Simulation summary

compound & symmetry & system & theory & remark & highest Γ-point phonon frequency [1/cm] \\
\hline
Pb$_2$Cd$_2$S$_3$Se & R-3m, No. 166 & shear strain of +1.2% between the [1-100] and [0001] directions & PBEsol & without LO-TO splitting & 243 \\
zinc tin antimonide (ZnSnSb$_2$) & I-42d, No. 122 & -0.75% equibiaxial strain in (110) & SevenNet-0+D3(BJ) (machine-learned potential) & without LO-TO splitting & 191 \\